Cd_{Rh} in face-centered cubic Rh was studied in DFT-PBEsol (remark: this method missed its lab check), where its relaxation volume equals 4.5 Å³, its slope of the formation energy with tensile biaxial strain in the (111) plane equals -123 meV/% and its slope of the formation energy with tensile strain under uniaxial stress along [100] equals -32 meV/%.
Within DFT-r2SCAN, a N_{P}-Hᵢ pair in zinc-blende GaP [F-43m] (energetically preferred configuration in each charge state) (remark: not checked against measurements) is found to have a relaxation volume (charge +1, Fermi level at the valence band top) of -4.6 Å³, a relaxation volume (charge +1, Fermi level at the conduction band bottom) of -7.6 Å³, a slope of the formation energy with tensile biaxial strain in the (001) plane (charge +1, Fermi level at the valence band top) of 29 meV/%, a slope of the formation energy with tensile strain under uniaxial stress along [110] (charge +1, Fermi level at the valence band top, minimum over orientations) of -22 meV/% and a slope of the formation energy with tensile strain under uniaxial stress along [110] (charge +1, Fermi level at the valence band top, maximum over orientations) of 50 meV/%.
Moᵢ in ferroelectric orthorhombic HfO₂ (minimum-energy geometry along the jump path) was studied in DFT-HSE06 (remark: a rival form or path lies close; not checked against measurements), where its relaxation volume (charge +2, Fermi level at the valence band top) equals 15.1 Å³ and its relaxation volume (charge +2, Fermi level at the conduction band bottom) equals 17.9 Å³.
Within DFT-HSE06, Ge_{Ga} in alpha-GaN (energetically preferred configuration in each charge state) (remark: not checked against measurements) is found to have a relaxation volume (charge +1, Fermi level at the valence band top) of -0.8 Å³, a relaxation volume (charge +1, Fermi level at the conduction band bottom) of 5.3 Å³, a slope of the formation energy with tensile biaxial strain in the (001) plane (charge +1, Fermi level at the valence band top) of -8 meV/% and a slope of the formation energy with tensile strain under uniaxial stress along [100] (charge +1, Fermi level at the valence band top) of -3 meV/%.
Nb on Ir's site next to a vacancy of Ir in fcc Ir [Fm-3m] (in the lowest form on its migration path) was studied in DFT-PBEsol (remark: a rival form or path lies close; this method missed its lab check), where its relaxation volume equals -2.7 Å³.
A N_{O}-N_{O} pair in wurtzite ZnO (energetically preferred configuration in each charge state) was studied in DFT-r2SCAN (remark: not checked against measurements), where its relaxation volume (charge -1, Fermi level at the valence band top) equals -0.1 Å³, its relaxation volume (charge -1, Fermi level at the conduction band bottom) equals -1.8 Å³, its slope of the formation energy with tensile biaxial strain in the (001) plane (charge -1, Fermi level at the valence band top) equals -10 meV/%, its slope of the formation energy with tensile strain under uniaxial stress along [100] (charge -1, Fermi level at the valence band top, minimum over orientations) equals -9 meV/% and its slope of the formation energy with tensile strain under uniaxial stress along [100] (charge -1, Fermi level at the valence band top, maximum over orientations) equals 1 meV/%.
Within DFT-r2SCAN, interstitial O in W [Im-3m] (most stable site, O next to 4 W) (remark: rough, from a coarse k-mesh) is found to have a relaxation volume of 9.4 Å³.
Within DD-r2SCAN, Hᵢ in ordered Hf₀.₅Zr₀.₅O₂ [Pc] (ordered alloy, ground-state structure in each charge state) (remark: not checked against measurements) is found to have a relaxation volume (charge +1, Fermi level at the valence band top) of 1.6 Å³, a relaxation volume (charge +1, Fermi level at the conduction band bottom) of 3.8 Å³, a slope of the formation energy with tensile biaxial strain in the (001) plane (charge +1, Fermi level at the valence band top) of -27 meV/% and a slope of the formation energy with tensile strain under uniaxial stress along [100] (charge +1, Fermi level at the valence band top) of -34 meV/%.
Sb on Ni's site in MnP-type NiSi [Pnma] was studied in RPBE (remark: not checked against measurements), where its relaxation volume equals 19.2 Å³, its slope of the formation energy with tensile biaxial strain in the (001) plane equals -271 meV/% and its slope of the formation energy with tensile strain under uniaxial stress along [100] equals -20 meV/%.
Within DFT-r2SCAN, Pd_{Ti} in hexagonal close-packed Ti (remark: the same calculation in PBEsol missed its lab check) is found to have a relaxation volume of -4.2 Å³, a slope of the formation energy with tensile biaxial strain in the (001) plane of 40 meV/% and a slope of the formation energy with tensile strain under uniaxial stress along [100] of 13 meV/%.
Within DFT-HSE06, Au_{Al} in 2H-AlN (energetically preferred configuration in each charge state) (remark: not checked against measurements) is found to have a relaxation volume (charge 0) of 9.1 Å³, a slope of the formation energy with tensile biaxial strain in the (001) plane (charge 0) of -193 meV/%, a slope of the formation energy with tensile strain under uniaxial stress along [100] (charge 0, minimum over orientations) of -116 meV/% and a slope of the formation energy with tensile strain under uniaxial stress along [100] (charge 0, maximum over orientations) of -44 meV/%.
Within DFT-r2SCAN, Ni_{Si} in WSi₂ [I4/mmm] is found to have a relaxation volume (225-site supercell) of 0.1 Å³, a distance from the defect atom to the nearest Si atom of 2.44 Å, a displacement of the Ni defect atom from the center of its site of 0.06 Å and a Bader charge of the Ni defect atom of -0.33 e.
A Ga_{Sn}-V_{O} pair in rutile SnO₂ (energetically preferred configuration in each charge state) was studied in DFT-r2SCAN (remark: not checked against measurements), where its relaxation volume (charge +1, Fermi level at the valence band top) equals -3.9 Å³, its relaxation volume (charge +1, Fermi level at the conduction band bottom) equals 4.7 Å³, its slope of the formation energy with tensile biaxial strain in the (001) plane (charge +1, Fermi level at the valence band top) equals 81 meV/% and its slope of the formation energy with tensile strain under uniaxial stress along [100] (charge +1, Fermi level at the valence band top) equals 16 meV/%.
Within DFT-HSE06, Zr_{Ga} in β-Ga₂O₃ (energetically preferred configuration in each charge state) (remark: not checked against measurements) is found to have a relaxation volume (charge +1, Fermi level at the valence band top) of 8.3 Å³, a relaxation volume (charge +1, Fermi level at the conduction band bottom) of 15.7 Å³, a slope of the formation energy with tensile biaxial strain in the (001) plane (charge +1, Fermi level at the valence band top) of -137 meV/% and a slope of the formation energy with tensile strain under uniaxial stress along [100] (charge +1, Fermi level at the valence band top) of -23 meV/%.
A V_{Si}-Oᵢ pair in diamond cubic Si [Fd-3m] (energetically preferred configuration in each charge state) was studied in DFT-HSE06, where its relaxation volume (charge +1, Fermi level at the valence band top) equals -4.6 Å³, its relaxation volume (charge +1, Fermi level at the conduction band bottom) equals -7.4 Å³, its slope of the formation energy with tensile biaxial strain in the (001) plane (charge +1, Fermi level at the valence band top, minimum over orientations) equals -18 meV/%, its slope of the formation energy with tensile biaxial strain in the (001) plane (charge +1, Fermi level at the valence band top, maximum over orientations) equals 140 meV/%, its slope of the formation energy with tensile strain under uniaxial stress along [110] (charge +1, Fermi level at the valence band top, minimum over orientations) equals -14 meV/% and its slope of the formation energy with tensile strain under uniaxial stress along [110] (charge +1, Fermi level at the valence band top, maximum over orientations) equals 127 meV/%.
Within DFT-r2SCAN, B trapped at a vacancy in Ru [P63/mmc] (B next to 8 Ru) (remark: rough, from a coarse k-mesh) is found to have a relaxation volume of -3.2 Å³.